{"compound": "NiAsP", "space_group": "P2_13", "method": "DFT-r2SCAN", "magnetic moment per atom [μB/atom]": 0.0}
{"compound": "PbAu2U", "space_group": "P6_3/mmc", "method": "DFT-r2SCAN", "theoretical density [g cm⁻³]": 14.57, "energy relative to competing phases [meV/atom]": 34, "cohesive energy [eV per atom]": 4.11, "N(EF) [per eV per atom]": 0.64}
{"compound": "ilmenite-type VCuO3(0001) surface", "space_group": "R-3", "method": "r²SCAN+rVV10", "E_vac − E_VBM [eV]": 4.9}
{"compound": "AgSrGe(010) surface", "space_group": "Pnma", "method": "DFT-PBE", "surface energy σ [J/m²]": 0.6}
{"compound": "Eu2H3I", "space_group": "P-3m1", "method": "DFT-r2SCAN", "remark": "the magnetic order is undecided", "magnetic moment per atom [μB/atom]": 2.3}
{"compound": "PtCsGe3(001) surface", "space_group": "I4mm", "method": "r²SCAN+rVV10", "surface energy σ [J/m²]": 0.4}
{"compound": "rhombohedral CsGeCl3", "space_group": "R3m", "method": "DFT-r2SCAN", "r2SCAN high-frequency relative permittivity": 3.91}
{"compound": "Zr2BiF11", "space_group": "Ibam", "method": "DFT-HSE06", "theoretical minimum direct energy gap [eV]": 6.62}
{"compound": "TiPb3O6", "space_group": "I4mm", "method": "rev-vdW-DF2", "E_form [eV per atom]": -1.7}
{"compound": "Bi3Ni4Sb", "space_group": "Pmm2", "method": "DFT-r2SCAN", "cell volume per atom [A^3/atom]": 19}
{"compound": "tetragonal Mo5Si3", "space_group": "I4/mcm", "system": "(110) surface", "method": "r²SCAN+rVV10", "surface energy σ [J/m²]": 2.8}
{"compound": "ZnSr3BaF10", "space_group": "I4mm", "method": "DFT-r2SCAN", "cell volume per atom [A^3/atom]": 15}